Calculated properties

[DFT-r2SCAN] Sn2Si5Ge7 (space group I-4m2), Sb substituting for Ge (site 1 of 4), 1 in 14: lattice constant a = 4.057 Å, unit cell dimension c = 40.30 Å, average distance from the dopant site to its 4 nearest neighbors = 2.609 Å, atomic volume change ΔΩ/Ω0 = 1.929 %
[DFT-r2SCAN] AgPd2Mg7 (space group P3m1): lattice constant a = 4.620 Å, unit cell dimension c = 10.92 Å, crystal density = 4.038 g cm⁻³, mean nearest-neighbour distance = 2.692 Å, separation of the closest pair of atoms = 2.561 Å
[DFT-r2SCAN] Mg7Ba6 (space group R-3m), Pb at the Mg position (3-fold site), 1 out of 14: lattice constant a = 6.859 Å, unit cell dimension c = 37.63 Å, average distance from the dopant site to its 3 nearest neighbors = 3.259 Å, atomic volume change ΔΩ/Ω0 = -0.800 %
[DFT-r2SCAN] CsNa2Bi (space group Pmmn), Ge substituting for Bi, 25% Ge: lattice constant a = 5.432 Å, average distance from the dopant site to its 6 nearest neighbors = 3.118 Å, atomic volume change ΔΩ/Ω0 = -1.791 %
[DFT-PBEsol] NbFePb2O6 (space group I4/mmm), Sn at the Pb position, 1 out of 6 (remark: not the ground state): lattice constant a = 5.627 Å, unit cell dimension c = 7.947 Å, average distance from the dopant site to its 12 nearest neighbors = 2.804 Å, atomic volume change ΔΩ/Ω0 = -0.258 %
[DFT-r2SCAN] AuNi2Se3 (space group P-3m1), Pd at the Ni position (6-fold site), 1 out of 12: lattice constant a = 7.088 Å, unit cell dimension c = 5.000 Å, average distance from the dopant site to its 6 nearest neighbors = 2.551 Å, atomic volume change ΔΩ/Ω0 = 1.158 %
[DFT-r2SCAN] GaPtZr (space group P63/mmc): lattice constant a = 4.468 Å, unit cell dimension c = 5.939 Å
[DFT-r2SCAN] Fr2KCdF6 (space group I4/m), O substituting for F (site 1 of 2), 1 in 18: lattice constant a = 6.645 Å, unit cell dimension c = 9.291 Å, average distance from the impurity site to its closest neighbour = 1.925 Å, atomic volume change ΔΩ/Ω0 = -0.448 %